Computed values

V3Te4Se2 [P3m1, no. 156] by r2SCAN+rVV10 → DOS at the Fermi level (SOC included) 0.16 per eV per atom
UCs2Se3 [Cmcm, no. 63] by r2SCAN+rVV10 → formation energy relative to the convex hull 40 meV per atom, atomization energy per atom 4.13 eV per atom, density 5.08 g cm⁻³, formation enthalpy with spin-orbit coupling -1.522 eV per atom